Calculated properties

Q: What does r2SCAN+rVV10 give for C7H3AgN2O6 (P21/c, no. 14)?
A: The elastic stiffness C46 is -3.4 GPa.

Task: estimate the r2SCAN+U result for NiIr2O6 (P42/mnm, no. 136).
Answer: cell volume per atom 10.4 Å³/atom

Q: What does r2SCAN+U give for Nd2ZnMnO6 (C2/m, no. 12)?
A: The total magnetization excluding 4f moments is 0.00 μB per formula unit.

Task: estimate the r2SCAN+rVV10 result for C4H6N14Ni (P-1, no. 2).
Answer: heat of formation 0.21 eV per atom

Q: What does DFT (r2SCAN) give for La2Pt3ZnGa4 (P-4m2, no. 115)?
A: The number of 3d electrons per zinc atom in filled states is 9.9, the occupied Zn 3d band centre relative to EF is -7.46 eV, the number of 4s electrons per gallium atom in filled states is 1.2, the occupied Ga 4s band centre relative to EF is -6.63 eV, the number of 4p electrons per gallium atom in filled states is 2.2 and the occupied Ga 4p band centre relative to EF is -2.99 eV.

Q: What does r2SCAN + SOC give for Bi2TiO5 (Pnma, no. 62)?
A: The magnitude of the valence-band spin splitting is 0.00 meV, the linear-in-k valence-band spin-splitting parameter is 0.00 eV Å, the spin-splitting energy ΔE (CB) is 0.00 meV and the conduction-band spin-splitting coefficient α is 0.00 eV Å.

Q: What does DFT (r2SCAN) give for YIrCu (Imma, no. 74)?
A: The elastic stiffness C44 is 73.3 GPa, the elastic stiffness C55 is 68.0 GPa and the elastic stiffness C66 is 33.8 GPa.

Q: What does DFT (r2SCAN) give for Ni3Cu (Pmmn, no. 59)?
A: The theoretical energy gap is 0.00 eV.

Q: What does r2SCAN+U give for Cr4WF12 (I4/mmm)?
A: The absolute difference between majority- and minority-spin VBM energies is 5.01 eV and the onset of opposite-spin states above the bottom of the conduction band is 0.78 eV.

Q: What does DFT (r2SCAN) give for BaYMg2 (P4/mmm, no. 123)?
A: The bulk resistivity times mean free path along the axis where the product is largest is 27.8 ×10⁻¹⁶ Ω m² and the charge-current spin polarization Pj is -9 %.

Task: estimate the DFT (r2SCAN) result for Ba2AgAu3As4 (P-4m2, no. 115).
Answer: average atomic basin volume of barium from Bader analysis 25.6 Å3, average atomic basin volume of silver from Bader analysis 20.3 Å3, average atomic basin volume of gold from Bader analysis 23.9 Å3 and average atomic basin volume of arsenic from Bader analysis 22.4 Å3

Task: estimate the DFT (r2SCAN) result for Sc2Mg3Ag4 (P-3m1).
Answer: heat of formation -0.21 eV per atom